## Na2ZnPtO4 [P2/c], temperature: 600, bands: hse06, carriers: holes, doping: 19
derived from AMSET without the carriers' screening of phonons (r2SCAN's bands fitted to HSE06's, with spin-orbit coupling), and from the phonons' Boltzmann equation (r2SCAN) results
peak p-type ZT at 600 K with the lattice thermal conductivity scaled from 300 K: 0.0175

## Sc2SeS2 [Immm]
derived from AMSET without the carriers' screening of phonons (r2SCAN's bands fitted to HSE06's, with spin-orbit coupling), and from the phonons' Boltzmann equation (r2SCAN+rVV10) results
peak p-type ZT at 600 K with the lattice thermal conductivity scaled from 300 K: 0.105

## rhombohedral ZnGaAsS [R3m]
derived from AMSET without the carriers' screening of phonons (r2SCAN's bands fitted to HSE06's, with spin-orbit coupling), and from the phonons' Boltzmann equation (r2SCAN+rVV10) results
peak p-type ZT at 600 K with the lattice thermal conductivity scaled from 300 K: 0.069

## orthorhombic Sr$_{3}$In$_{2}$P$_{4}$ [Pnnm]
derived from AMSET without the carriers' screening of phonons (r2SCAN's bands fitted to HSE06's, with spin-orbit coupling), and from the phonons' Boltzmann equation (r2SCAN+rVV10) results
peak p-type ZT at 600 K with the lattice thermal conductivity scaled from 300 K: 0.212